Simulation summary

r2SCAN gives SmCo2Ge2 (space group I4/mmm) (remark: doubtful: the cells may be in different spin or electronic states, so their differences needn't come from the stated change) a density of electronic states g(E) within roughly 0.2 eV on either side of the Fermi level of 1.248 states/eV per atom, a spin polarisation in the vicinity of the Fermi level of 57.69 % and a largest atomic spin magnetic moment of 5.227 μB.